* ordered SnS0.5Se1.5 (space group C2, no. 5): PBEsol electron effective mass 0.18 m_e